Simulation summary

Within PBE, ordered Na0.25Li0.75H (Pm-3m, no. 221) is found to have a theoretical band gap of 3.49 eV.
A (001) film of CoP (about 11 Å thick) was studied in PBE, where its work function equals 5.01 eV.
Within r²SCAN, the (100) facet of Cu2 Pt1 (I4/mmm, no. 139) (thickness t = 4.1 Å) (remark: doubtful: the cell's symmetry or starting geometry may have kept it from a lower structure) is found to have a work function of 4.94 eV.
The (0001) facet of Li1 Mg2 (P6_3/mmc, no. 194) (thickness t = 7.6 Å) was studied in PBE+D3(BJ), where its theoretical band gap equals 0.00 eV.